DFT results

SrTiO3 (P4mm) by PBE -> one-third of the trace of the high-frequency dielectric tensor 5.999, directionally averaged long-wavelength refractive index 2.449; vs measured: SrTiO3 (Pm-3m): electronic permittivity = 6.1 (from refractive index squared), refractive index = 2.49 (average index, visible)
Al2In3PAs4(11-20) surface (R3m), 4.2 Å film by SCAN (remark: doubtful: it includes the strain energy of another functional's geometry) -> surface formation energy 0.51 J/m²
AlGa4As2PSb2 (Cm) by PBE -> ΔE_mix vs. Cm Ga4AlAs3Sb2 and Cm Ga4AlP3Sb2 3.854 meV atom⁻¹
FeNi(100) surface (Pmmn), 6.3 Å film by PBEsol -> average nearest-neighbour interatomic distance 2.381 Å, height difference between the highest and lowest nuclei in the film 4.903 Å, minimum distance between any two atoms 2.353 Å
KSbS2 (C2/c), (001) surface, 8.8 Å film by r2SCAN -> electron affinity (EA) 3.16 eV
YLaC2I2 (Cm), freestanding sheet, 2 layers by WC (remark: doubtful) -> workfunction 4.53 eV
In2Sc3N5 (R-3m), neutral Sc monovacancy (site 2 of 2), 30-atom cell, from the pure elements by PBEsol -> ΔEf 9.41 eV
InYSSe2 (R3m), freestanding sheet, 2 layers by PBE+D3(BJ) -> hole effective mass (harmonic mean over directions) 0.569 m_e